orthorhombic Ti$_{8}$Sn$_{16}$O$_{47}$S in #38 / HSE06 / magnetic moment 0.00 μB per atom